PBEsol+DMFT at 600 K, paramagnetic predicts that VBr3 in P-31m (double counting: following, kelvin: 600) has a maximum persistent local moment μ_loc (one Cartesian component, paramagnetic DMFT) of 2.1 μ_B.
PBEsol+DMFT at 600 K, paramagnetic gives ZnFeO3 in R3 (double counting: following, kelvin: 600) a maximum persistent local moment μ_loc (one Cartesian component, paramagnetic DMFT) of 4.6 μ_B and a max. local √⟨m_z²⟩ (DMFT) of 4.64 μ_B.
PBEsol+DMFT at 600 K with a fixed double counting, paramagnetic predicts that NiFeS4 in P2_1/c (double counting: fixed, kelvin: 600) has a maximum persistent local moment μ_loc (one Cartesian component, paramagnetic DMFT) of 0.6 μ_B and a max. local √⟨m_z²⟩ (DMFT) of 1.49 μ_B.
PBEsol+DMFT at 600 K, paramagnetic gives SrCrCl4 in I4/mcm (double counting: following, kelvin: 600) a maximum persistent local moment μ_loc (one Cartesian component, paramagnetic DMFT) of 4.0 μ_B and a max. local √⟨m_z²⟩ (DMFT) of 4.03 μ_B.
PBEsol+DMFT at 600 K, paramagnetic predicts that MnNbCl6 in P312 (double counting: following, kelvin: 600) has a maximum persistent local moment μ_loc (one Cartesian component, paramagnetic DMFT) of 4.8 μ_B and a max. local √⟨m_z²⟩ (DMFT) of 4.85 μ_B.
PBEsol+DMFT at 600 K, paramagnetic gives CaFe3O5 in Cmcm (double counting: following, kelvin: 600) a maximum persistent local moment μ_loc (one Cartesian component, paramagnetic DMFT) of 4.7 μ_B and a max. local √⟨m_z²⟩ (DMFT) of 4.76 μ_B.
PBEsol+DMFT at 600 K, paramagnetic gives Li2FeO3 in Cc (double counting: following, kelvin: 600) a maximum persistent local moment μ_loc (one Cartesian component, paramagnetic DMFT) of 3.8 μ_B and a max. local √⟨m_z²⟩ (DMFT) of 3.95 μ_B.
PBEsol+DMFT at 600 K with U = 8.4 eV, paramagnetic predicts that SrCu2O3 in Cmmm (u: 8.4, double counting: following, kelvin: 600) has a maximum persistent local moment μ_loc (one Cartesian component, paramagnetic DMFT) of 0.8 μ_B and a max. local √⟨m_z²⟩ (DMFT) of 0.90 μ_B.